First-principles data

Formula, Space group, Case, Theory, Result, lab value
InTaWAsSe2, "P3m1, trigonal", -, r2SCAN with spin-orbit coupling, mean spin splitting at the Fermi level in r2SCAN 68 meV, -
NaLuO2, "R-3m, rhombohedral", -, HSE06, "electronic permittivity 3.24; lowest optical vibration at Γ 129 cm⁻¹; highest vibration at Γ, with the longitudinal shift 562 cm⁻¹", -
NaAlO2 (sodium aluminate), "P63/mmc, hexagonal", -, r2SCAN, bulk modulus 149 GPa, -
GdYCu2O4, "R-3m, rhombohedral", -, HSE06, calculated least direct gap 4.00 eV; calculated band gap with spin-orbit coupling 3.87 eV, -
MgSnO2F2, "Pmma, orthorhombic", element: Sn, "r2SCAN, calibrated", isomer shift of ¹¹⁹Sn 0.05 mm/s, -
(100) NaAsTe2 surface, "I41md, tetragonal", -, r2SCAN, ionization potential 4.93 eV, -
K2IrVO6, "Fm-3m, cubic", -, r2SCAN, density 6.13 g/cm³; energy above competing phases 146 meV/atom; cohesive energy 4.81 eV/atom; states at Fermi level 0.31 per eV per atom, -
Rb5TaTl2As4, "Pnma, orthorhombic", -, HSE06, calculated band gap 2.09 eV, -
Ti3SiC2, P63/mmc, -, r2SCAN, net moment 0.00 μB per atom, -
Zn2TiO4, Imma, -, r2SCANh, calculated least direct gap 3.05 eV; density 5.37 g/cm³; energy above competing phases 30 meV/atom, "Zn2TiO4 (cubic inverse spinel, Fd-3m): optical gap = 3.44 eV (direct Tauc plot, phase assigned within multiphase powder, diffuse reflectance Tauc plot); Zn2TiO4 (spinel, Fd-3m): density = 5.32 g/cm³ (X-ray density)"
Ba2CaZn2As2F4, "I4/mmm, tetragonal", -, HSE06, calculated least direct gap 1.29 eV, -
Sr3LaBi3, P213, temperature: 300, r2SCAN+rVV10, lattice thermal conductivity along c at 300 K by the Boltzmann equation in r2SCAN 1.15 W/(m K), -